crystal & space group & functional & size of the Be NMR quadrupolar coupling C_Q [MHz] & highest-frequency Be NQR line [MHz] & O-site V_zz [×10²¹ V/m²] & EFG asymmetry (O) & size of the O NMR quadrupolar coupling C_Q [MHz] & highest-frequency O NQR line [MHz] \\
\hline
CaBeO2 & P3_121 & r²SCAN & 0.423 & 0.213 & 2.95 & 0.28 & 1.82 & 0.539 \\